Formula  Case  Functional  Remark  Result
reaction Rh(acac)(cod)* → Rh(cyclo[CH2CH2CHCHCH2CHCHCH])(acac)* + H* on Rh(111) precovered with 5.1 O per nm²  1.57 nm² cell, acac: acetylacetonate, cod: 1,5-cyclooctadiene  harmonic transition-state theory on RPBE//rev-vdW-DF2  any barrier to entering the layer is left out; may be too fast, as any rise to the separated fragments isn't counted  log10 of the reactive sticking coefficient at 300 °C, neglecting site blocking by the layer -32.2
dissociation step *(CH3)2NNH2 → *N(CH3)2 + *NH2 on Cl/Mo(110) with 8.0 Cl atoms per nm² already on the surface  cell cross-section 1.12 nm^2  harmonic transition-state theory on rev-vdW-DF2  this method missed its lab check on clean surfaces' barriers; the barrier may be too high, as the path starts above the reactants' lowest state; the layer rearranges into a higher form than its reference, and a lower one may exist; may be too fast, as any rise to the separated fragments isn't counted  log10 of the reactive sticking coefficient at 300 °C, neglecting site blocking by the layer -8.7
bond scission in Al(CH$_3$)$_2$Cl* to give Al(CH$_3$)Cl* and CH$_3$* on Al-terminated RuAl(100) with a pre-existing F adlayer of 13.0 atoms per nm²  surface cell area 1.07 nm²  harmonic transition-state theory on rev-vdW-DF2  this method missed its lab check on clean surfaces' barriers; the barrier may be too high, as the path starts above the reactants' lowest state; the surface itself rearranges; the layer rearranges into a higher form than its reference, and a lower one may exist; any barrier to entering the layer is left out; may be too fast, as any rise to the separated fragments isn't counted  log10 of the reactive sticking coefficient at 300 °C, neglecting site blocking by the layer -0.7
the reaction CH3OH* → CH3O* + H* on Ru(10-15) precovered with 5.9 C2H5 per nm²  1.35 nm² cell  harmonic transition-state theory on rev-vdW-DF2  this method missed its lab check on clean surfaces' barriers; the layer has a lower arrangement that the search missed; the search may have missed a lower arrangement of the layer; any barrier to entering the layer is left out  log10 of the reactive sticking coefficient at 300 °C, neglecting site blocking by the layer -3.8
AlI$_3$(ads) → AlI$_2$(ads) + I(ads) on Al$_3$Ti(110) (Al termination, Br precoverage 8.6 nm⁻²)  surface cell area 1.4 nm²  harmonic transition-state theory on r2SCAN+rVV10//rev-vdW-DF2  the same calculation in rev-vdW-DF2 missed its lab check on clean surfaces' barriers; the layer has a lower arrangement that the search missed; the surface itself rearranges; counts from the reactant's rearranged layer; the top may be too high, as its layer is in a higher form than the reactant's; may include a further rebuilding of the surface; may be too fast, as any rise to the separated fragments isn't counted  log10 of the reactive sticking coefficient at 300 °C, neglecting site blocking by the layer -11.4
reaction Ir(CH2CHCHCH2)(Cp)* → Ir(CH2CHCCH2)(Cp)* + H* on Ir(111) precovered with 5.6 NH per nm²  surface cell area 1.61 nm²  harmonic transition-state theory on optB88-vdW//rev-vdW-DF2  the same calculation in rev-vdW-DF2 missed its lab check on clean surfaces' barriers; the layer has a lower arrangement that the search missed; counts from the reactant's rearranged layer; the top may be too high, as its layer is in a higher form than the reactant's; the search may have missed a lower arrangement of the layer; any barrier to entering the layer is left out; may be too fast, as any rise to the separated fragments isn't counted  log10 of the reactive sticking coefficient at 300 °C, neglecting site blocking by the layer -5.8
reaction H2* → 2 H* on Ru/Si-terminated CsCl-type RuSi(110) precovered with 8.2 Cl per nm²  surface cell area 0.97 nm²  harmonic transition-state theory on optB88-vdW//rev-vdW-DF2  the same calculation in rev-vdW-DF2 missed its lab check on clean surfaces' barriers; the layer has a lower arrangement that the search missed; the surface itself rearranges; the search may have missed a lower arrangement of the layer  log10 of the reactive sticking coefficient at 300 °C, neglecting site blocking by the layer -7.7
decomposition of SiCl$_4$* to SiCl$_3$* + Cl* on Ni/Si-terminated NiSi(111) preloaded with 6.9 Cl/nm²  surface cell area 1.16 nm²  harmonic transition-state theory on RPBE//rev-vdW-DF2  the saddle has no imaginary mode on a rigid slab; the saddle is mainly another motion than the bond's breaking; may be too fast, as any rise to the separated fragments isn't counted  log10 of the reactive sticking coefficient at 300 °C, neglecting site blocking by the layer -32.1
reaction Al(N(CH3)2)3* → Al(N(CH3)2)2* + N(CH3)2* on Al/Sc-terminated Al3Sc(111) precovered with 3.4 N(CH3)2 per nm²  surface cell area 2.03 nm²  harmonic transition-state theory on optB88-vdW//rev-vdW-DF2  the same calculation in rev-vdW-DF2 missed its lab check on clean surfaces' barriers; the layer rearranges into a higher form than its reference, and a lower one may exist; any barrier to entering the layer is left out; may be too fast, as any rise to the separated fragments isn't counted  log10 of the reactive sticking coefficient at 300 °C, neglecting site blocking by the layer -5.7
SiH$_2$I$_2$(ads) → SiH$_2$I(ads) + I(ads) on TaSi$_2$(10-12) (Si termination, Br precoverage 7.9 nm⁻²)  surface cell area 1.53 nm²  harmonic transition-state theory on optB88-vdW//rev-vdW-DF2  the same calculation in rev-vdW-DF2 missed its lab check on clean surfaces' barriers; the layer has a lower arrangement that the search missed; the surface itself rearranges; the layer rearranges into a higher form than its reference, and a lower one may exist; may include a further rebuilding of the surface; only an estimate, as no saddle converged  log10 of the reactive sticking coefficient at 300 °C, neglecting site blocking by the layer -22.8
SiHCl$_3$(ads) → SiHCl$_2$(ads) + Cl(ads) on NbSi$_2$(10-12) (Si termination, Nb precoverage 16.9 nm⁻²)  surface cell area 1.53 nm²  harmonic transition-state theory on optB88-vdW//rev-vdW-DF2  the same calculation in rev-vdW-DF2 missed its lab check on clean surfaces' barriers; the surface itself rearranges; counts from the reactant's rearranged layer; the layer is metastable; the path may rise further; only an estimate, as no saddle converged; may be too fast, as any rise to the separated fragments isn't counted; a reactant or product has no intact minimum  reactive sticking coefficient at 300 °C (log10) 0.0
reaction Co(acac)3* → Co(acac)2* + acac* on Si-terminated CoSi2(111) precovered with 2.0 acac per nm²  1.49 nm² cell, acac: acetylacetonate  harmonic transition-state theory on RPBE//rev-vdW-DF2  the surface itself rearranges; a lower path may have been missed; DFT didn't follow the whole path; may be too fast, as any rise to the separated fragments isn't counted  log10 of the reactive sticking coefficient at 300 °C, neglecting site blocking by the layer -45.4